DFT results

crystal & symmetry & system & theory & cell volume per atom [Å³ per atom] \\
\hline
tetragonal zinc tin antimonide & I-42d & +3.6% biaxial strain in the (001) plane & optPBE-vdW & 34.3 \\
Ti2CuZn & Cmmm & - & GGA-PBEsol & 14.5 \\
Li2B & R-3m & - & r2SCAN meta-GGA & 14.6 \\
cubic LaInF$_{6}$ & Fm-3m & - & r2SCAN meta-GGA & 21.4 \\